{"compound": "LiRhSe2", "space_group": "P-3m1", "system": "(10-10) surface, 16.3 Å film", "method": "LDA", "work function [eV]": 5.3}
{"compound": "(1 1 0)-oriented Ag2MgZn surface", "space_group": "Fm-3m", "system": "4.5 Å film", "method": "HSE06", "remark": "doubtful: it includes the strain energy of another functional's geometry", "surface energy [J/m2]": 0.8}